Simulation summary

At the DFT (PBEsol) level, WMoNb2B2 (No. 6) shows a mean density of states in a window of roughly ±0.4 eV centred on E_F of 0.345 states/eV per atom and a ΔE_mix vs. Cmcm NbMoB and Cmcm NbWB of -1.850 meV/atom.
According to AM05, La2CoNiN (P4/mmm) has a mean density of states in a window of roughly ±0.4 eV centred on E_F of 0.663 states/eV per atom.
At the HSE06 hybrid DFT level, a neutral W vacancy in NbW2Mo3 (Cmmm) (36-atom cell) shows a mean density of states in a window of roughly ±0.4 eV centred on E_F of 0.448 states/eV per atom.
At the r2SCAN meta-GGA level, a neutral Pt antisite on the Sc site in Ga5PtSc3 (No. 189) (27 atoms/cell) shows a mean density of states in a window of roughly ±0.4 eV centred on E_F of 0.349 states/eV per atom.
At the r2SCAN meta-GGA level, Cu2PbS2Se (Cm) shows a mean density of states in a window of roughly ±0.4 eV centred on E_F of 0.582 states/eV per atom.
At the DFT (PBEsol) level, a Li-for-Zn substitution in Ga2Zn2MgBa (No. 164) (substituted fraction x = 1/18) shows a mean density of states in a window of roughly ±0.4 eV centred on E_F of 0.446 states/eV per atom.
According to r2SCAN meta-GGA, Zr4Cu6AlGa (Fmm2) has a mean density of states in a window of roughly ±0.4 eV centred on E_F of 0.606 states/eV per atom and a ΔE_mix vs. Fmmm Zr2Cu3Ga and Fmmm Zr2Cu3Al of 0.952 meV/atom.
At the r2SCAN+D3(BJ) level, a Bi-for-Si substitution (site 2 of 2) in Ru5TiSi4 (No. 123) (substituted fraction x = 1/16) shows a mean density of states in a window of roughly ±0.4 eV centred on E_F of 0.262 states/eV per atom.
At the DFT (PBEsol) level, Y2PSe (No. 63) shows a mean density of states in a window of roughly ±0.4 eV centred on E_F of 0.366 states/eV per atom.
At the HSE06 hybrid DFT level, Pd4Ti3 (No. 148) shows a mean density of states in a window of roughly ±0.4 eV centred on E_F of 0.580 states/eV per atom.
According to DFT (PBEsol), a neutral Ag vacancy (site 1 of 3) in Ag5Y4Mg (No. 123) (40 atoms/cell) has a mean density of states in a window of roughly ±0.4 eV centred on E_F of 0.799 states/eV per atom.
At the WC level, Fe2Ba3O8 (No. 166) (remark: doubtful: the average over energy may be far from the value at the Fermi level itself, and can even change the other way) shows a mean density of states in a window of roughly ±0.4 eV centred on E_F of 0.617 states/eV per atom.
According to MVS, Co5Ru4NbTa2 (No. 6) has a mean density of states in a window of roughly ±0.4 eV centred on E_F of 1.103 states/eV per atom.
According to HSE06 hybrid DFT, Ge7Si4C3 (R3m) has a mean density of states in a window of roughly ±0.4 eV centred on E_F of 0.043 states/eV per atom.
According to optB88-vdW, Zr3Hf3C2N4 (No. 156) has a mean density of states in a window of roughly ±0.4 eV centred on E_F of 0.268 states/eV per atom.
At the vdW-DF2 level, a Ni-for-Rh substitution in RhMnSi (No. 62) (25% Ni doping) shows a mean density of states in a window of roughly ±0.4 eV centred on E_F of 0.672 states/eV per atom, a degree of spin polarisation around E_F of -21.10 %, a total spin magnetic moment of the cell of 11.63 μB and a largest atomic spin magnetic moment of 2.963 μB.
According to HSE06 hybrid DFT, a neutral Hf vacancy (16-fold site) in RuHf2Si2 (No. 12) (30 atoms/cell) has a mean density of states in a window of roughly ±0.4 eV centred on E_F of 0.375 states/eV per atom.
According to MVS, Cu3Zr (No. 12) has a mean density of states in a window of roughly ±0.4 eV centred on E_F of 0.838 states/eV per atom.
According to TM, RhScGe (No. 189) has a mean density of states in a window of roughly ±0.4 eV centred on E_F of 0.439 states/eV per atom.
According to r2SCAN meta-GGA, a Ca-for-Ba substitution (18-fold site) in Ir4Ba3Ge16 (No. 69) (substituted fraction x = 1/6) has a mean density of states in a window of roughly ±0.4 eV centred on E_F of 0.417 states/eV per atom.
According to HISS, an Au-for-Ag substitution in ZnAgYLa (No. 216) (substituted fraction x = 1/8) has a mean density of states in a window of roughly ±0.4 eV centred on E_F of 0.661 states/eV per atom.
According to r2SCAN meta-GGA, a neutral Pt vacancy (next to 1 Au and 11 Pt) in Pt8Au (I4/mmm) (27-atom cell) has a mean density of states in a window of roughly ±0.4 eV centred on E_F of 1.372 states/eV per atom.
According to HISS, CaRh3Ga2 (P6/mmm) has a mean density of states in a window of roughly ±0.4 eV centred on E_F of 0.349 states/eV per atom.
According to DFT-LDA, Ni8Y2SiGe (No. 71) has a mean density of states in a window of roughly ±0.4 eV centred on E_F of 0.660 states/eV per atom.